Calculated properties

- Mg₂CdHgSeTe₃ in #6: DFT (r2SCAN) bulk modulus 41 GPa